Simulation summary

proton-transfer transition state of the gas-phase ligand exchange NbBr5 + (CH3)2NNH2 → Nb(CH3N(CH3)NH)Br4 + HBr, singlet path / ωB97X-D3(BJ) / distance between the Nb and Br atoms of the bond being broken 2.91 Å / Mayer bond index of the breaking Nb···Br bond 0.54 / distance between the H and N atoms of the bond being broken 1.40 Å / Mayer bond index of the breaking H···N bond 0.23 / d(Nb–N) of the forming bond 2.10 Å / Nb–N Mayer bond order (forming bond) 1.22